{"formula": "rhombohedral BaTiO3", "case": "Ru-on-Ba substitution", "xc": "HSE", "zero-phonon energy for electron capture at a centre of charge +2 [eV]": 2.24, "dFC (electron capture, initial charge state +2) [eV]": 1.06, "mean phonon energy ħω for electron capture at q = +2 [meV]": 66, "Huang–Rhys factor (lower bound) for electron capture in the +2 charge state": 16.1, "classical electron capture barrier for charge state +2 [eV]": 0.33, "photoluminescence peak energy for radiative recombination of a conduction-band electron with the defect in charge state +2 [eV]": 1.18}
{"formula": "a-SiO2 surface at a coverage of 4.1 OH/nm²", "case": "band of the bend of OH bonded to Si (mixed with the antisymmetric Si-O stretch of O bonded to two Si; the higher in wavenumber of 2 such; one mode per cell) at the reacting site before the step O-H* + O-SiH3* → (O)2SiH2* + H2 (earlier: SiH3(NiPr2) binds at O-H and loses NiPr2 as HNiPr2), slab model with a cell area of 1.5 nm²", "xc": "r²SCAN+rVV10", "remark": "such values missed their lab check in r2SCAN+rVV10; one small patch, and a learned potential made the glass", "band position (harmonic approximation) [1/cm]": 1107}
{"formula": "antiparallel bilayer of Bi2Se3 in AbCaB CbAcB stacking", "case": "anion positions in capital letters, lowest atomic plane first", "xc": "HSE06 on r²SCAN+rVV10 geometries", "remark": "not checked against measurements", "theoretical energy band gap [eV]": 1.1}
{"formula": "hydroxylated monoclinic HfO2(-111), with 2.3 terminal OH and 2.3 bridging OH per nm²", "case": "band of the C-H stretch of CH bonded to two C and Ru (5 modes per cell) at the reacting site after the step O-H* + RuCp2 → O-Ru(C5H5)* + CpH, 1.3 nm² cell", "xc": "rev-vdW-DF2", "remark": "not checked against measurements; the product may have lower forms", "out-of-plane IR intensity per cell [km/mol]": 2.3}
{"formula": "tetragonal MoSi2", "sg": "I4/mmm, no. 139", "case": "bound F–vacancy pair, with the vacancy on the Mo site,", "xc": "PBEsol on rescaled r²SCAN geometries", "remark": "not checked against measurements", "log10 of the vacancy concentration per host atom required to trap 50% of the F at 100 °C": -57.9, "log10 of the vacancy concentration per host atom required to trap 50% of the F at 400 °C": -32.1, "log10 of the vacancy concentration per host atom required to trap 50% of the F at 800 °C": -20.2}
{"formula": "HCOOH* → HCO* + OH* on C6H6-precovered Mo(321) (1.2 C6H6/nm²)", "case": "periodic surface cell of 1.67 square nanometres", "xc": "harmonic transition-state theory on optB88-vdW//rev-vdW-DF2", "remark": "the same calculation in rev-vdW-DF2 missed its lab check on clean surfaces' barriers", "lg(k_fwd/s⁻¹) at 200 °C": 11.3, "lg(k_fwd/s⁻¹) at 300 °C": 11.6, "lg(k_fwd/s⁻¹) at 400 °C": 11.8, "log10(k_rev/s⁻¹) at 300 °C, per site at unit coverages": -4.1}
{"formula": "amorphous In-Ga-Zn-O (In:Ga:Zn = 3:1:1)", "case": "O atom (neighbours In at 2.08 Å (which has 4 O), In at 2.26 Å (4 O), In at 2.26 Å (6 O); 2.29 Å from the defect) at an O vacancy (charge 0; the missing O was bonded to 4 In; nearest metals In at 1.8 Å, In at 1.9 Å, In at 2.3 Å, In at 2.8 Å and Zn at 3.8 Å), spectral broadening 1 eV, measured ZnO peak used as the energy calibration standard", "xc": "LAK with a full core hole on r²SCAN geometries", "remark": "such values missed their lab check; a learned potential made the glass; the structure isn't a minimum in HSE06; includes a lasting rearrangement of the glass", "E_onset (O K-edge, σ = 0.25 Mb) [eV]": 529.68, "centre of gravity of the oxygen K-edge X-ray absorption spectrum over 528–548 eV [eV]": 537.97, "energy of the 1st of 4 peaks in the oxygen K-edge X-ray absorption spectrum [eV]": 530.3, "photon energy of O K-edge absorption peak 2 of 4 [eV]": 532.5, "photon energy at the 3rd of 4 O K-edge absorption maxima [eV]": 534.4, "O K-edge NEXAFS peak position (4th of 4) [eV]": 538.9}
{"formula": "amorphous In-Ga-Zn oxide (In:Ga:Zn = 10:1:1)", "case": "Ga atom (bonded to 5 O; 3.88 Å from the defect) at interstitial H (charge +1; as a hydroxyl; nearest metals Zn at 2.5 Å, In at 2.7 Å, In at 2.8 Å, In at 2.8 Å and In at 3.4 Å)", "xc": "LAK on r²SCAN geometries", "remark": "such values missed their lab check; a learned potential made the glass", "C_Q(⁷¹Ga) [MHz]": 24.3}
{"formula": "ordered Hf0.5Zr0.5O2", "sg": "Pc, no. 7", "case": "Ta-on-Hf substitution next to a Sc-on-Hf substitution, polar orthorhombic phase, Hf and Zr in alternate (001) planes, charge +1, spin 1/2, about C1 symmetry, nucleus: O with 2 Zr at 2.04 to 2.15 Å and 1 Hf at 2.15 Å, 2.76 Å from the atom with the most spin", "xc": "HSE", "a_iso(¹⁷O) [MHz]": -5.16, "¹⁷O anisotropic HFCC A_aniso (A∥ = A_iso + 2A_aniso) [MHz]": -4.48, "nuclear quadrupole coupling constant of ¹⁷O [MHz]": 2.18, "nuclear quadrupole coupling asymmetry η": 0.72, "spin density integrated over the atom's Voronoi cell [electrons]": 0.023, "PAW-sphere s spin population of the atom [electrons]": 0.001}
{"formula": "reaction Ru(Cp)* → Ru* + (Cp)* on Al/Ru-terminated RuAl(110)", "xc": "harmonic transition-state theory on optB88-vdW//rev-vdW-DF2", "remark": "the same calculation in rev-vdW-DF2 missed its lab check on barriers; a much lower path may exist; DFT didn't follow the whole path", "lg(k_fwd/s⁻¹) at 200 °C": -3.3, "lg(k_fwd/s⁻¹) at 300 °C": -0.6, "lg(k_fwd/s⁻¹) at 400 °C": 1.3, "log10(k_rev/s⁻¹) at 300 °C, per site at unit coverages": 8.4}
{"formula": "Ta", "sg": "Im-3m", "case": "randomly placed Ru atoms on Ta sites, 3.0 per 100 lattice sites", "xc": "GGA-PBEsol", "typical Ru–Ru nearest-neighbor distance [Å]": 4.70, "typical nearest-neighbor distance from Ru to Ta [Å]": 2.75, "typical Ta–Ta nearest-neighbor distance [Å]": 2.81}
{"formula": "amorphous oxide of Ga and Zn in the atomic ratio 1:2", "case": "Zn atom (neighbours O at 1.90, 1.96 and 2.05 Å; H at 1.68 Å; nearest metal Zn at 2.79 Å; 1.68 Å from the defect) at an O vacancy holding two H (charge +2; as one H on metal and a hydroxyl; the missing O was bonded to 4 Zn; nearest metals Zn at 1.8 Å, Zn at 1.9 Å, Zn at 2.1 Å, Zn at 2.4 Å and Zn at 3.4 Å)", "xc": "r²SCAN", "remark": "such values missed their lab check; a learned potential made the glass; the sign means little, as η is near 1", "zinc-67 quadrupolar coupling C_Q [MHz]": -16.8, "asymmetry parameter of the nuclear quadrupole interaction": 0.95}
{"formula": "cubic Y2O3", "sg": "Ia-3, no. 206", "case": "Hf-on-Y substitution, charge -1, on the Y site with 6 O at 2.25 to 2.33 Å, atom: O with 3 Y at 2.19 to 2.27 Å and 1 Hf at 2.76 Å, 2.8 Å from the defect", "xc": "HSE06 ΔSCF on r²SCAN geometries", "remark": "such values missed their lab check", "O 1s core-electron binding energy shift (ΔCEBE) relative to the pristine lattice [eV]": -0.82}
{"formula": "the reaction CoCl2* → CoCl* + Cl* on Co/Si-terminated CoSi(100) precovered with 3.4 N(CH3)2 per nm²", "case": "1.17 nm² cell", "xc": "rev-vdW-DF2", "cobalt-chlorine distance in the activated complex (bond being broken) [Å]": 2.82, "imaginary frequency of the transition state (magnitude, rigid slab) [1/cm]": 83, "net QTAIM charge on the adsorbate in the transition state [e]": -1.15, "ZPE correction to the forward barrier [eV]": -0.02}
{"formula": "amorphous In-Ga-Zn-O (In:Ga:Zn = 1:1:2)", "case": "O atom (bonded to 1 In, 1 Ga and 1 Zn; 2.78 Å from the defect) at an O vacancy with one H 3.4 Å away (charge -1; as H on metal; the missing O was bonded to 1 Ga and 3 Zn; the metals nearest to the vacant site are Zn at 1.5 Å, Ga at 1.6 Å, Zn at 2.8 Å, Zn at 3.3 Å and Zn at 3.4 Å)", "xc": "r²SCAN", "remark": "such values missed their lab check; a learned potential made the glass; metals trap two of the electrons, and in HSE06 such forms are almost never as stable as charge +1", "electric quadrupole coupling constant C_Q of the O-17 nucleus [MHz]": 4.41, "asymmetry parameter of the nuclear quadrupole interaction": 0.43}
{"formula": "the gas-phase reaction cyclo[CH2CH2CHCHCHCHCHCH] → cyclo[CCHCH2CHCHCHCHCH] + H2", "xc": "rev-vdW-DF2//PBE0-D3(BJ)", "remark": "not checked against measurements; a species has a lower, rearranged form", "enthalpy change for the reaction at 298 K [kJ/mol]": 95.9}